{"compound": "O3-NiO2", "method": "RPBE//rev-vdW-DF2", "remark": "not checked against measurements", "energy of formation [eV/atom]": -0.5}